Relaxed structures from a DFT study of Si at the coincidence interface of Mo(110) with two sheets of graphene

They can include metastable forms and reference structures, such as a clean host or a free molecule. Learned potentials proposed many of the starting structures, and made any amorphous part.

A slab (C88Mo96Si), relaxed in r2SCAN+rVV10 with the first 60 atoms held:
185
Lattice="1.8149 10.2666 0 -9.9819 5.1333 0 0 0 30.06" pbc="T T F"
C -5.473 10.73 9.573
C -4.086 11.024 9.614
C -4.894 8.398 9.722
C -5.863 9.403 9.737
C -6.438 11.729 9.739
C -3.52 8.694 9.757
C -3.122 10.023 9.778
C -3.699 12.345 9.825
C -6.036 13.057 9.795
C -4.665 13.352 9.801
C -5.284 7.086 10
C -2.564 7.698 10.038
C -6.088 4.4 10.061
C -4.325 6.07 10.112
C -2.96 6.374 10.145
C -7.204 9.109 10.107
C -1.772 10.313 10.148
C -7.791 11.437 10.077
C -6.99 14.052 10.092
C -4.173 2.376 10.19
C -4.732 4.732 10.185
C -8.411 5.111 10.191
C -7.046 5.419 10.156
C -6.639 6.76 10.165
C 1.209 7.289 10.248
C -1.184 7.99 10.241
C -8.188 10.099 10.226
C -3.769 3.719 10.337
C -2.386 4.034 10.342
C 0.403 4.657 10.347
C -1.989 5.363 10.343
C -0.193 6.996 10.321
C -8.987 7.451 10.337
C -7.604 7.77 10.289
C -0.783 9.33 10.274
C -1.373 11.651 10.318
C -8.371 13.76 10.276
C -1.795 1.696 10.385
C 0.005 3.324 10.447
C -0.593 5.658 10.414
C -9.383 6.122 10.379
C 0.618 9.624 10.358
C -0.797 0.695 10.466
C -1.396 3.029 10.454
Mo -7.962 4.524 12.526
Mo -5.227 4.489 12.514
Mo -3.43 7.044 12.519
Mo -6.158 7.075 12.505
Mo -7.042 9.609 12.515
Mo -7.939 12.18 12.54
Mo -2.529 12.222 12.537
Mo -1.604 1.899 12.626
Mo -2.489 4.467 12.597
Mo 0.206 4.518 12.61
Mo -8.897 7.095 12.6
Mo -0.707 7.073 12.592
Mo -4.327 9.641 12.594
Mo -1.64 9.649 12.56
Mo 1.114 9.608 12.603
Mo -5.235 12.199 12.588
Si -5.538 4.381 4.907
C -4.638 9.857 6.434
C -4.237 11.198 6.447
C -5.212 12.201 6.411
C -3.66 8.847 6.51
C -6.012 9.544 6.488
C -6.989 10.555 6.535
C -6.584 11.891 6.488
C -4.812 13.573 6.479
C -5.856 5.854 6.62
C -5.438 7.208 6.566
C -4.067 7.515 6.57
C -6.413 8.21 6.612
C -2.282 9.151 6.615
C 0.646 6.115 6.741
C 1.049 7.449 6.707
C -1.304 8.151 6.693
C -8.357 10.247 6.716
C -1.884 10.48 6.728
C -2.856 11.485 6.663
C -7.57 12.889 6.662
C -5.234 3.54 6.808
C -3.074 6.516 6.751
C -1.705 6.817 6.754
C 0.065 8.457 6.775
C -4.264 2.524 6.878
C -7.639 4.268 6.866
C -4.832 4.878 6.858
C -3.458 5.197 6.931
C -7.239 5.577 6.941
C -0.727 5.813 6.855
C -7.78 7.915 6.856
C -8.752 8.918 6.895
C 0.46 9.779 6.926
C -0.52 10.784 6.942
C -7.173 14.214 6.878
C -1.123 4.489 7.024
C -8.184 6.589 7.037
C -8.15 15.217 7.03
C -1.929 1.843 7.092
C -0.553 2.155 7.146
C -2.907 2.847 7.069
C -0.143 3.483 7.068
C -2.498 4.185 7.066
C -9.56 6.277 7.127
Mo -6.163 3.215 14.707
Mo -3.447 3.212 14.74
Mo -7.05 5.778 14.701
Mo -4.333 5.79 14.698
Mo -2.513 8.336 14.732
Mo 0.204 8.344 14.741
Mo -7.935 8.356 14.732
Mo -5.224 8.353 14.702
Mo -8.848 10.924 14.735
Mo -6.142 10.929 14.714
Mo -3.435 10.903 14.725
Mo -0.723 10.903 14.747
Mo -7.059 13.487 14.734
Mo -0.7 3.216 14.78
Mo -9.772 5.78 14.768
Mo -1.61 5.782 14.761
Mo -1.616 1.932 16.972
Mo -7.955 4.495 16.957
Mo -5.245 4.502 16.956
Mo -2.526 4.504 16.963
Mo 0.214 4.498 16.97
Mo -8.859 7.062 16.963
Mo -6.141 7.063 16.954
Mo -3.43 7.069 16.955
Mo -0.698 7.061 16.969
Mo -7.047 9.631 16.96
Mo -4.334 9.632 16.953
Mo -1.614 9.628 16.967
Mo 1.109 9.634 16.971
Mo -7.957 12.201 16.964
Mo -5.238 12.198 16.955
Mo -2.524 12.2 16.964
Mo -6.148 3.218 19.192
Mo -3.429 3.216 19.193
Mo -0.701 3.215 19.19
Mo -9.775 5.782 19.191
Mo -7.053 5.783 19.192
Mo -4.333 5.782 19.191
Mo -1.61 5.782 19.19
Mo -7.957 8.348 19.193
Mo -5.237 8.347 19.191
Mo -2.519 8.349 19.189
Mo 0.206 8.348 19.197
Mo -8.865 10.914 19.197
Mo -6.144 10.915 19.19
Mo -3.428 10.916 19.191
Mo -0.706 10.916 19.198
Mo -7.052 13.481 19.19
Mo -1.609 1.932 21.426
Mo -7.961 4.501 21.426
Mo -5.24 4.499 21.426
Mo -2.517 4.498 21.426
Mo 0.206 4.5 21.426
Mo -8.869 7.067 21.427
Mo -6.145 7.065 21.425
Mo -3.425 7.064 21.426
Mo -0.702 7.066 21.428
Mo -7.052 9.63 21.426
Mo -4.331 9.632 21.425
Mo -1.61 9.633 21.427
Mo 1.114 9.631 21.428
Mo -7.961 12.198 21.427
Mo -5.24 12.2 21.425
Mo -2.518 12.201 21.426
Mo -6.147 3.217 23.556
Mo -3.424 3.217 23.554
Mo -0.702 3.216 23.555
Mo -9.777 5.783 23.555
Mo -7.055 5.781 23.556
Mo -4.33 5.784 23.555
Mo -1.609 5.782 23.554
Mo -7.961 8.348 23.554
Mo -5.238 8.349 23.556
Mo 0.206 8.349 23.555
Mo -2.518 8.35 23.555
Mo -8.868 10.914 23.554
Mo -6.145 10.915 23.555
Mo -3.425 10.916 23.555
Mo -0.703 10.917 23.554
Mo -7.052 13.481 23.556

A slab (C88Mo96), relaxed in r2SCAN+rVV10 with the first 60 atoms held:
184
Lattice="1.8149 10.2666 0 -9.9819 5.1333 0 0 0 30.06" pbc="T T F"
C -5.473 10.73 9.573
C -4.086 11.024 9.614
C -4.894 8.398 9.722
C -5.863 9.403 9.737
C -6.438 11.729 9.739
C -3.52 8.694 9.757
C -3.122 10.023 9.778
C -3.699 12.345 9.825
C -6.036 13.057 9.795
C -4.665 13.352 9.801
C -5.284 7.086 10
C -2.564 7.698 10.038
C -6.088 4.4 10.061
C -4.325 6.07 10.112
C -2.96 6.374 10.145
C -7.204 9.109 10.107
C -1.772 10.313 10.148
C -7.791 11.437 10.077
C -6.99 14.052 10.092
C -4.173 2.376 10.19
C -4.732 4.732 10.185
C -8.411 5.111 10.191
C -7.046 5.419 10.156
C -6.639 6.76 10.165
C 1.209 7.289 10.248
C -1.184 7.99 10.241
C -8.188 10.099 10.226
C -3.769 3.719 10.337
C -2.386 4.034 10.342
C 0.403 4.657 10.347
C -1.989 5.363 10.343
C -0.193 6.996 10.321
C -8.987 7.451 10.337
C -7.604 7.77 10.289
C -0.783 9.33 10.274
C -1.373 11.651 10.318
C -8.371 13.76 10.276
C -1.795 1.696 10.385
C 0.005 3.324 10.447
C -0.593 5.658 10.414
C -9.383 6.122 10.379
C 0.618 9.624 10.358
C -0.797 0.695 10.466
C -1.396 3.029 10.454
Mo -7.962 4.524 12.526
Mo -5.227 4.489 12.514
Mo -3.43 7.044 12.519
Mo -6.158 7.075 12.505
Mo -7.042 9.609 12.515
Mo -7.939 12.18 12.54
Mo -2.529 12.222 12.537
Mo -1.604 1.899 12.626
Mo -2.489 4.467 12.597
Mo 0.206 4.518 12.61
Mo -8.897 7.095 12.6
Mo -0.707 7.073 12.592
Mo -4.327 9.641 12.594
Mo -1.64 9.649 12.56
Mo 1.114 9.608 12.603
Mo -5.235 12.199 12.588
C -4.396 9.643 6.502
C -5.377 10.651 6.483
C -4.974 11.982 6.526
C -4.799 8.316 6.601
C -2.045 8.945 6.632
C -3.022 9.952 6.551
C -6.751 10.343 6.567
C -7.729 11.35 6.624
C -2.62 11.281 6.634
C -3.6 12.287 6.621
C -7.327 12.68 6.626
C -5.953 12.986 6.607
C -7.368 4.045 6.737
C -3.82 7.312 6.7
C -2.447 7.617 6.693
C -6.171 8.012 6.699
C 0.305 8.245 6.726
C -7.151 9.018 6.695
C -0.673 9.252 6.72
C -8.303 13.685 6.729
C -5.017 3.344 6.769
C -5.995 4.35 6.788
C -8.344 5.049 6.842
C -5.594 5.679 6.829
C 0.883 5.911 6.75
C -4.221 5.987 6.824
C -1.47 6.612 6.795
C -6.571 6.687 6.82
C -0.096 6.917 6.751
C -0.273 10.579 6.818
C -1.254 11.584 6.805
C -7.903 15.011 6.835
C -0.715 0.616 6.912
C -2.669 2.644 6.928
C -3.648 3.65 6.895
C 0.483 4.585 6.871
C -3.245 4.981 6.907
C -1.87 5.287 6.91
C -7.942 6.378 6.894
C -8.92 7.385 6.945
C -8.518 8.713 6.857
C -0.313 1.944 6.988
C -1.294 2.951 7
C -0.89 4.281 6.964
Mo -6.164 3.214 14.708
Mo -3.447 3.211 14.74
Mo -7.05 5.777 14.701
Mo -4.333 5.789 14.698
Mo -2.513 8.336 14.733
Mo 0.204 8.344 14.741
Mo -7.935 8.355 14.732
Mo -5.224 8.352 14.702
Mo -8.848 10.924 14.735
Mo -6.143 10.928 14.714
Mo -3.435 10.903 14.724
Mo -0.723 10.903 14.747
Mo -7.059 13.487 14.734
Mo -0.7 3.216 14.78
Mo -9.772 5.779 14.768
Mo -1.611 5.782 14.761
Mo -1.616 1.931 16.973
Mo -7.956 4.494 16.957
Mo -5.245 4.501 16.956
Mo -2.526 4.503 16.963
Mo 0.214 4.497 16.97
Mo -8.859 7.06 16.963
Mo -6.141 7.062 16.954
Mo -3.431 7.068 16.956
Mo -0.698 7.06 16.969
Mo -7.048 9.63 16.96
Mo -4.335 9.631 16.953
Mo -1.615 9.628 16.967
Mo 1.109 9.633 16.971
Mo -7.958 12.2 16.965
Mo -5.238 12.197 16.955
Mo -2.525 12.199 16.964
Mo -6.149 3.217 19.192
Mo -3.429 3.215 19.193
Mo -0.702 3.214 19.19
Mo -9.775 5.78 19.191
Mo -7.053 5.781 19.192
Mo -4.333 5.781 19.192
Mo -1.611 5.78 19.19
Mo -7.957 8.347 19.193
Mo -5.238 8.345 19.191
Mo -2.52 8.348 19.189
Mo 0.205 8.347 19.197
Mo -8.866 10.913 19.197
Mo -6.144 10.913 19.19
Mo -3.428 10.915 19.191
Mo -0.706 10.915 19.198
Mo -7.053 13.48 19.19
Mo -1.61 1.93 21.426
Mo -7.962 4.499 21.427
Mo -5.241 4.497 21.426
Mo -2.518 4.496 21.427
Mo 0.205 4.498 21.426
Mo -8.869 7.065 21.427
Mo -6.146 7.063 21.426
Mo -3.425 7.062 21.426
Mo -0.703 7.065 21.428
Mo -7.053 9.628 21.426
Mo -4.332 9.63 21.425
Mo -1.611 9.631 21.428
Mo 1.113 9.629 21.428
Mo -7.961 12.196 21.428
Mo -5.24 12.198 21.425
Mo -2.519 12.199 21.426
Mo -6.148 3.214 23.557
Mo -3.425 3.215 23.555
Mo -0.702 3.214 23.555
Mo -9.777 5.781 23.555
Mo -7.055 5.779 23.556
Mo -4.331 5.782 23.556
Mo -1.61 5.78 23.555
Mo -7.961 8.346 23.554
Mo -5.239 8.346 23.556
Mo -2.519 8.348 23.556
Mo 0.205 8.347 23.555
Mo -8.869 10.912 23.554
Mo -6.145 10.913 23.555
Mo -3.426 10.914 23.555
Mo -0.703 10.915 23.554
Mo -7.053 13.479 23.556

A slab (C88Mo96Si), relaxed in r2SCAN+rVV10 with the first 60 atoms held:
185
Lattice="1.8149 10.2666 0 -9.9819 5.1333 0 0 0 30.06" pbc="T T F"
C -5.473 10.73 9.573
C -4.086 11.024 9.614
C -4.894 8.398 9.722
C -5.863 9.403 9.737
C -6.438 11.729 9.739
C -3.52 8.694 9.757
C -3.122 10.023 9.778
C -3.699 12.345 9.825
C -6.036 13.057 9.795
C -4.665 13.352 9.801
C -5.284 7.086 10
C -2.564 7.698 10.038
C -6.088 4.4 10.061
C -4.325 6.07 10.112
C -2.96 6.374 10.145
C -7.204 9.109 10.107
C -1.772 10.313 10.148
C -7.791 11.437 10.077
C -6.99 14.052 10.092
C -4.173 2.376 10.19
C -4.732 4.732 10.185
C -8.411 5.111 10.191
C -7.046 5.419 10.156
C -6.639 6.76 10.165
C 1.209 7.289 10.248
C -1.184 7.99 10.241
C -8.188 10.099 10.226
C -3.769 3.719 10.337
C -2.386 4.034 10.342
C 0.403 4.657 10.347
C -1.989 5.363 10.343
C -0.193 6.996 10.321
C -8.987 7.451 10.337
C -7.604 7.77 10.289
C -0.783 9.33 10.274
C -1.373 11.651 10.318
C -8.371 13.76 10.276
C -1.795 1.696 10.385
C 0.005 3.324 10.447
C -0.593 5.658 10.414
C -9.383 6.122 10.379
C 0.618 9.624 10.358
C -0.797 0.695 10.466
C -1.396 3.029 10.454
Mo -7.962 4.524 12.526
Mo -5.227 4.489 12.514
Mo -3.43 7.044 12.519
Mo -6.158 7.075 12.505
Mo -7.042 9.609 12.515
Mo -7.939 12.18 12.54
Mo -2.529 12.222 12.537
Mo -1.604 1.899 12.626
Mo -2.489 4.467 12.597
Mo 0.206 4.518 12.61
Mo -8.897 7.095 12.6
Mo -0.707 7.073 12.592
Mo -4.327 9.641 12.594
Mo -1.64 9.649 12.56
Mo 1.114 9.608 12.603
Mo -5.235 12.199 12.588
Si -4.047 4.704 4.969
C -4.564 9.901 6.416
C -5.544 10.912 6.441
C -3.989 7.559 6.491
C -4.967 8.562 6.489
C -2.215 9.204 6.55
C -3.19 10.214 6.466
C -5.137 12.249 6.475
C -3.763 12.555 6.493
C -5.176 3.652 6.581
C -4.409 6.198 6.568
C -2.622 7.87 6.553
C -6.918 10.603 6.557
C -7.893 11.607 6.619
C -2.791 11.553 6.559
C -7.489 12.943 6.647
C -6.124 13.249 6.637
C -1.627 6.872 6.734
C -0.259 7.175 6.716
C -6.341 8.27 6.695
C 0.141 8.51 6.708
C -7.313 9.272 6.719
C -0.842 9.509 6.699
C 0.719 6.168 6.757
C 1.511 8.815 6.775
C -1.421 11.839 6.829
C -3.793 3.9 6.919
C -7.545 4.304 6.874
C -6.196 4.629 6.887
C 0.325 4.846 6.941
C -3.384 5.239 6.898
C -2.008 5.557 6.942
C -5.796 5.94 6.902
C -6.742 6.951 6.931
C -8.679 8.972 6.949
C -0.446 10.834 6.866
C -0.891 0.872 7.03
C -2.824 2.883 7.023
C -8.52 5.31 7.014
C -8.078 15.269 6.956
C -0.481 2.202 7.138
C -1.458 3.209 7.145
C -1.046 4.545 7.073
C -8.114 6.639 7.063
C -9.087 7.649 7.092
Mo -6.163 3.215 14.708
Mo -3.447 3.212 14.74
Mo -7.05 5.778 14.701
Mo -4.333 5.789 14.698
Mo -2.513 8.336 14.732
Mo 0.204 8.344 14.741
Mo -7.935 8.355 14.732
Mo -5.224 8.353 14.702
Mo -8.848 10.924 14.735
Mo -6.143 10.929 14.714
Mo -3.435 10.903 14.724
Mo -0.723 10.904 14.748
Mo -7.059 13.487 14.734
Mo -0.7 3.216 14.78
Mo -9.772 5.78 14.768
Mo -1.611 5.782 14.761
Mo -1.616 1.932 16.973
Mo -7.956 4.495 16.957
Mo -5.245 4.502 16.956
Mo -2.526 4.503 16.963
Mo 0.214 4.498 16.97
Mo -8.859 7.061 16.963
Mo -6.141 7.063 16.954
Mo -3.431 7.068 16.955
Mo -0.698 7.061 16.969
Mo -7.048 9.631 16.96
Mo -4.335 9.632 16.953
Mo -1.614 9.628 16.967
Mo 1.109 9.633 16.971
Mo -7.958 12.2 16.964
Mo -5.238 12.198 16.955
Mo -2.525 12.2 16.964
Mo -6.149 3.218 19.192
Mo -3.429 3.216 19.193
Mo -0.702 3.215 19.19
Mo -9.775 5.782 19.191
Mo -7.053 5.782 19.192
Mo -4.333 5.782 19.191
Mo -1.611 5.781 19.19
Mo -7.957 8.348 19.193
Mo -5.238 8.347 19.191
Mo -2.519 8.349 19.189
Mo 0.205 8.348 19.196
Mo -8.866 10.914 19.197
Mo -6.144 10.914 19.19
Mo -3.428 10.916 19.191
Mo -0.706 10.916 19.198
Mo -7.053 13.481 19.19
Mo -1.61 1.931 21.426
Mo -7.961 4.5 21.426
Mo -5.241 4.498 21.426
Mo -2.518 4.497 21.426
Mo 0.205 4.499 21.426
Mo -8.869 7.066 21.427
Mo -6.146 7.065 21.425
Mo -3.425 7.063 21.425
Mo -0.703 7.066 21.428
Mo -7.053 9.63 21.426
Mo -4.331 9.631 21.425
Mo -1.61 9.633 21.427
Mo 1.113 9.631 21.428
Mo -7.961 12.197 21.427
Mo -5.24 12.199 21.425
Mo -2.519 12.2 21.426
Mo -6.148 3.216 23.556
Mo -3.425 3.216 23.554
Mo -0.702 3.215 23.555
Mo -9.777 5.782 23.555
Mo -7.055 5.78 23.555
Mo -4.331 5.783 23.555
Mo -1.61 5.782 23.554
Mo -7.961 8.347 23.554
Mo -5.239 8.348 23.556
Mo -2.519 8.35 23.555
Mo 0.205 8.348 23.555
Mo -8.869 10.914 23.554
Mo -6.145 10.914 23.555
Mo -3.426 10.916 23.555
Mo -0.703 10.916 23.554
Mo -7.053 13.481 23.556

A slab (C88Mo96Si), relaxed in r2SCAN+rVV10 with the first 60 atoms held:
185
Lattice="1.8149 10.2666 0 -9.9819 5.1333 0 0 0 30.06" pbc="T T F"
C -5.473 10.73 9.573
C -4.086 11.024 9.614
C -4.894 8.398 9.722
C -5.863 9.403 9.737
C -6.438 11.729 9.739
C -3.52 8.694 9.757
C -3.122 10.023 9.778
C -3.699 12.345 9.825
C -6.036 13.057 9.795
C -4.665 13.352 9.801
C -5.284 7.086 10
C -2.564 7.698 10.038
C -6.088 4.4 10.061
C -4.325 6.07 10.112
C -2.96 6.374 10.145
C -7.204 9.109 10.107
C -1.772 10.313 10.148
C -7.791 11.437 10.077
C -6.99 14.052 10.092
C -4.173 2.376 10.19
C -4.732 4.732 10.185
C -8.411 5.111 10.191
C -7.046 5.419 10.156
C -6.639 6.76 10.165
C 1.209 7.289 10.248
C -1.184 7.99 10.241
C -8.188 10.099 10.226
C -3.769 3.719 10.337
C -2.386 4.034 10.342
C 0.403 4.657 10.347
C -1.989 5.363 10.343
C -0.193 6.996 10.321
C -8.987 7.451 10.337
C -7.604 7.77 10.289
C -0.783 9.33 10.274
C -1.373 11.651 10.318
C -8.371 13.76 10.276
C -1.795 1.696 10.385
C 0.005 3.324 10.447
C -0.593 5.658 10.414
C -9.383 6.122 10.379
C 0.618 9.624 10.358
C -0.797 0.695 10.466
C -1.396 3.029 10.454
Mo -7.962 4.524 12.526
Mo -5.227 4.489 12.514
Mo -3.43 7.044 12.519
Mo -6.158 7.075 12.505
Mo -7.042 9.609 12.515
Mo -7.939 12.18 12.54
Mo -2.529 12.222 12.537
Mo -1.604 1.899 12.626
Mo -2.489 4.467 12.597
Mo 0.206 4.518 12.61
Mo -8.897 7.095 12.6
Mo -0.707 7.073 12.592
Mo -4.327 9.641 12.594
Mo -1.64 9.649 12.56
Mo 1.114 9.608 12.603
Mo -5.235 12.199 12.588
Si -6.612 10.949 4.356
C -6.274 11.713 6.174
C -6.735 10.308 6.253
C -5.705 9.322 6.443
C -4.335 9.64 6.428
C -3.921 10.989 6.471
C -4.886 11.994 6.455
C -7.28 12.704 6.468
C -3.36 8.64 6.577
C -1.984 8.95 6.642
C -8.641 12.383 6.582
C -7.307 4.05 6.74
C 0.932 5.909 6.714
C -3.757 7.314 6.728
C -1.01 7.944 6.715
C -6.106 8.017 6.696
C 0.366 8.254 6.696
C -8.085 10.038 6.675
C -1.581 10.281 6.707
C -2.561 11.288 6.672
C -4.507 13.305 6.681
C -6.872 14.012 6.679
C -1.41 6.616 6.825
C -5.129 7.009 6.79
C 0.765 9.582 6.8
C -3.977 2.342 6.857
C -4.955 3.345 6.853
C -4.556 4.675 6.943
C -6.907 5.369 6.884
C -0.428 5.612 6.899
C -5.532 5.683 6.899
C -2.781 6.312 6.867
C -7.479 7.713 6.867
C -8.462 8.727 6.915
C -0.216 10.586 6.86
C -7.845 15.017 6.855
C -1.628 1.643 7.017
C -2.609 2.648 7.019
C -3.184 4.985 6.988
C -9.256 6.076 6.999
C -7.881 6.389 6.95
C -0.253 1.949 7.081
C 0.15 3.283 7.076
C -2.206 3.979 7.066
C -0.83 4.287 7.055
Mo -6.164 3.215 14.708
Mo -3.448 3.212 14.74
Mo -7.05 5.778 14.701
Mo -4.333 5.789 14.698
Mo -2.513 8.336 14.733
Mo 0.204 8.344 14.741
Mo -7.935 8.355 14.732
Mo -5.224 8.352 14.702
Mo -8.848 10.924 14.735
Mo -6.143 10.928 14.714
Mo -3.435 10.903 14.725
Mo -0.724 10.903 14.747
Mo -7.06 13.487 14.734
Mo -0.7 3.216 14.78
Mo -9.772 5.779 14.768
Mo -1.611 5.782 14.761
Mo -1.617 1.932 16.972
Mo -7.956 4.494 16.957
Mo -5.246 4.502 16.956
Mo -2.527 4.503 16.963
Mo 0.213 4.497 16.97
Mo -8.859 7.061 16.963
Mo -6.142 7.062 16.954
Mo -3.431 7.068 16.955
Mo -0.698 7.061 16.969
Mo -7.048 9.63 16.96
Mo -4.335 9.632 16.953
Mo -1.615 9.628 16.967
Mo 1.109 9.633 16.971
Mo -7.958 12.2 16.964
Mo -5.238 12.197 16.955
Mo -2.525 12.2 16.964
Mo -6.149 3.217 19.192
Mo -3.429 3.216 19.193
Mo -0.702 3.214 19.19
Mo -9.776 5.781 19.191
Mo -7.054 5.782 19.192
Mo -4.333 5.781 19.191
Mo -1.611 5.781 19.19
Mo -7.958 8.348 19.193
Mo -5.238 8.346 19.191
Mo -2.52 8.348 19.189
Mo 0.205 8.348 19.197
Mo -8.866 10.914 19.197
Mo -6.144 10.914 19.19
Mo -3.429 10.915 19.191
Mo -0.706 10.915 19.198
Mo -7.053 13.48 19.19
Mo -1.61 1.931 21.426
Mo -7.962 4.5 21.426
Mo -5.241 4.498 21.426
Mo -2.518 4.497 21.427
Mo 0.205 4.498 21.426
Mo -8.87 7.066 21.427
Mo -6.146 7.064 21.425
Mo -3.426 7.063 21.426
Mo -0.703 7.065 21.428
Mo -7.053 9.629 21.426
Mo -4.332 9.631 21.425
Mo -1.611 9.632 21.427
Mo 1.113 9.63 21.428
Mo -7.962 12.197 21.427
Mo -5.241 12.198 21.425
Mo -2.519 12.2 21.426
Mo -6.148 3.215 23.556
Mo -3.426 3.216 23.554
Mo -0.703 3.214 23.555
Mo -9.778 5.781 23.555
Mo -7.056 5.78 23.556
Mo -4.332 5.783 23.555
Mo -1.61 5.781 23.555
Mo -7.962 8.347 23.554
Mo -5.239 8.347 23.556
Mo -2.519 8.349 23.556
Mo 0.205 8.348 23.555
Mo -8.869 10.913 23.554
Mo -6.146 10.914 23.555
Mo -3.427 10.915 23.555
Mo -0.704 10.916 23.554
Mo -7.053 13.48 23.556

A slab (C88Mo96), relaxed in r2SCAN+rVV10 with the first 60 atoms held:
184
Lattice="1.8149 10.2666 0 -9.9819 5.1333 0 0 0 30.06" pbc="T T F"
C -5.473 10.73 9.573
C -4.086 11.024 9.614
C -4.894 8.398 9.722
C -5.863 9.403 9.737
C -6.438 11.729 9.739
C -3.52 8.694 9.757
C -3.122 10.023 9.778
C -3.699 12.345 9.825
C -6.036 13.057 9.795
C -4.665 13.352 9.801
C -5.284 7.086 10
C -2.564 7.698 10.038
C -6.088 4.4 10.061
C -4.325 6.07 10.112
C -2.96 6.374 10.145
C -7.204 9.109 10.107
C -1.772 10.313 10.148
C -7.791 11.437 10.077
C -6.99 14.052 10.092
C -4.173 2.376 10.19
C -4.732 4.732 10.185
C -8.411 5.111 10.191
C -7.046 5.419 10.156
C -6.639 6.76 10.165
C 1.209 7.289 10.248
C -1.184 7.99 10.241
C -8.188 10.099 10.226
C -3.769 3.719 10.337
C -2.386 4.034 10.342
C 0.403 4.657 10.347
C -1.989 5.363 10.343
C -0.193 6.996 10.321
C -8.987 7.451 10.337
C -7.604 7.77 10.289
C -0.783 9.33 10.274
C -1.373 11.651 10.318
C -8.371 13.76 10.276
C -1.795 1.696 10.385
C 0.005 3.324 10.447
C -0.593 5.658 10.414
C -9.383 6.122 10.379
C 0.618 9.624 10.358
C -0.797 0.695 10.466
C -1.396 3.029 10.454
Mo -7.962 4.524 12.526
Mo -5.227 4.489 12.514
Mo -3.43 7.044 12.519
Mo -6.158 7.075 12.505
Mo -7.042 9.609 12.515
Mo -7.939 12.18 12.54
Mo -2.529 12.222 12.537
Mo -1.604 1.899 12.626
Mo -2.489 4.467 12.597
Mo 0.206 4.518 12.61
Mo -8.897 7.095 12.6
Mo -0.707 7.073 12.592
Mo -4.327 9.641 12.594
Mo -1.64 9.649 12.56
Mo 1.114 9.608 12.603
Mo -5.235 12.199 12.588
C -4.837 9.871 6.491
C -4.433 11.202 6.479
C -5.414 12.209 6.523
C -3.857 8.865 6.552
C -2.483 9.172 6.586
C -6.211 9.565 6.584
C -2.081 10.502 6.615
C -7.191 10.571 6.616
C -3.059 11.509 6.57
C -6.788 11.901 6.564
C -5.012 13.535 6.64
C -4.475 2.567 6.71
C -5.455 3.572 6.721
C -7.805 4.271 6.748
C -5.63 7.235 6.744
C -4.258 7.54 6.676
C 0.844 7.466 6.716
C -6.61 8.241 6.729
C -1.507 8.167 6.687
C -0.134 8.473 6.719
C -7.765 12.906 6.66
C -7.363 14.234 6.742
C -5.055 4.899 6.816
C -7.404 5.598 6.846
C -6.031 5.907 6.819
C 0.444 6.139 6.79
C -3.281 6.536 6.784
C -1.908 6.84 6.779
C 0.267 9.801 6.772
C 1.64 10.105 6.838
C -8.558 10.267 6.777
C -0.713 10.807 6.764
C -2.128 1.866 6.889
C -3.108 2.871 6.865
C -2.706 4.201 6.928
C -3.683 5.208 6.863
C -0.929 5.836 6.868
C -9.755 6.298 6.94
C -8.38 6.605 6.921
C -7.978 7.935 6.875
C -8.958 8.941 6.903
C -0.754 2.171 6.978
C -0.35 3.502 6.987
C -1.331 4.508 6.959
Mo -6.164 3.215 14.708
Mo -3.447 3.212 14.74
Mo -7.05 5.778 14.701
Mo -4.333 5.789 14.698
Mo -2.513 8.336 14.733
Mo 0.204 8.344 14.741
Mo -7.935 8.355 14.732
Mo -5.224 8.352 14.702
Mo -8.848 10.924 14.735
Mo -6.142 10.928 14.714
Mo -3.435 10.903 14.725
Mo -0.723 10.903 14.747
Mo -7.06 13.487 14.734
Mo -0.7 3.216 14.78
Mo -9.772 5.779 14.768
Mo -1.611 5.782 14.761
Mo -1.616 1.932 16.973
Mo -7.956 4.495 16.957
Mo -5.245 4.502 16.956
Mo -2.526 4.503 16.963
Mo 0.214 4.497 16.97
Mo -8.859 7.061 16.963
Mo -6.141 7.063 16.954
Mo -3.431 7.068 16.956
Mo -0.698 7.061 16.97
Mo -7.048 9.631 16.961
Mo -4.335 9.632 16.953
Mo -1.614 9.628 16.967
Mo 1.109 9.633 16.971
Mo -7.957 12.2 16.965
Mo -5.238 12.197 16.955
Mo -2.525 12.2 16.964
Mo -6.149 3.217 19.192
Mo -3.429 3.215 19.194
Mo -0.702 3.215 19.191
Mo -9.775 5.781 19.192
Mo -7.053 5.782 19.192
Mo -4.333 5.781 19.192
Mo -1.611 5.781 19.191
Mo -7.957 8.348 19.193
Mo -5.238 8.346 19.191
Mo -2.519 8.348 19.19
Mo 0.205 8.348 19.197
Mo -8.866 10.914 19.197
Mo -6.144 10.914 19.191
Mo -3.428 10.915 19.192
Mo -0.706 10.915 19.198
Mo -7.052 13.48 19.19
Mo -1.61 1.931 21.427
Mo -7.961 4.5 21.427
Mo -5.241 4.498 21.426
Mo -2.517 4.497 21.427
Mo 0.205 4.498 21.426
Mo -8.869 7.066 21.427
Mo -6.146 7.064 21.426
Mo -3.425 7.063 21.426
Mo -0.703 7.065 21.428
Mo -7.053 9.629 21.426
Mo -4.331 9.631 21.425
Mo -1.61 9.632 21.428
Mo 1.114 9.63 21.428
Mo -7.961 12.197 21.428
Mo -5.24 12.198 21.426
Mo -2.519 12.2 21.427
Mo -6.148 3.215 23.557
Mo -3.425 3.215 23.555
Mo -0.702 3.214 23.556
Mo -9.777 5.781 23.555
Mo -7.055 5.78 23.556
Mo -4.331 5.782 23.556
Mo -1.61 5.781 23.555
Mo -7.961 8.346 23.555
Mo -5.239 8.347 23.556
Mo -2.519 8.349 23.556
Mo 0.205 8.348 23.555
Mo -8.868 10.913 23.554
Mo -6.145 10.914 23.555
Mo -3.426 10.915 23.556
Mo -0.703 10.915 23.555
Mo -7.053 13.48 23.556
